dangling bond on a Ga atom back-bonded to two As and one O, near the interface between Al2O3 and GaAs(001) terminated by Ga, 0.5 Å into the GaAs from interface 2, the lower cation-terminated (001) face of GaAs against Al2O3 | TASK (remark: one site in one model; the same calculation in HSE06 failed its lab check on Si and SiC) | thermodynamic charge transition level ε(+1/0) referenced to the GaAs valence band maximum: 0.64 eV | thermodynamic charge transition level ε(0/-1) referenced to the GaAs valence band maximum: 1.07 eV
interstitial H near the pseudomorphic Al0.25Ga0.75As/GaAs(001) interface, 5.6 Å into the Al0.25Ga0.75As from interface 1, bonded to 1 As + 1 Ga at charge +1, bonded to 1 Al at charge -1 | DFT-HSE06 (remark: one site in one model; a metastable level; this method missed its lab check) | thermodynamic charge transition level ε(+1/0) referenced to the GaAs valence band maximum: 1.19 eV | (+1/0) charge transition level below the CBM of GaAs: 0.06 eV | thermodynamic charge transition level ε(+1/0) referenced to the Al0.25Ga0.75As valence band maximum: 1.32 eV | (+1/0) charge transition level below the CBM of Al0.25Ga0.75As: 0.25 eV | thermodynamic charge transition level ε(0/-1) referenced to the GaAs valence band maximum: 0.17 eV | (0/-1) charge transition level below the CBM of GaAs: 1.08 eV
Ga dangling bond (backed by three As) with added H near the interface of HfO2 on GaAs(110), 0.9 Å into the GaAs from interface 1, the upper (110) face of GaAs against HfO2 | HISS (remark: one site in one model; a lower structure may be missing; the same calculation in HSE06 missed its lab check) | thermodynamic charge transition level ε(0/-2) referenced to the GaAs valence band maximum: 1.57 eV